First-principles data

Crystal, Symmetry, Theory, DOS near EF (about ±0.4 eV) [states/eV per atom]
PtPdSi, P-62m, MS2, 0.176